[transition-state theory on rev-vdW-DF2//r2SCAN+rVV10 (no better than guessing on published processes)] bare Mo(110) versus amorphous SiO2 with 4.1 OH per nm², initial uptake of triethylaluminium after the inhibitor aniline (100 Pa; a layer with a one-molecule gap in each cell wherever it stays), precursor at 10 Pa (remark: this method missed its lab check on sticking probabilities; first steps on ideal surfaces, not a film's selectivity; one patch of a glass that a learned potential made; the slab has a lower form; this approach missed its lab check on selectivity; uptake on Mo(110) may be too high): log10 of the uptake rate ratio of Mo(110) to SiO₂ at 150 °C = 0.0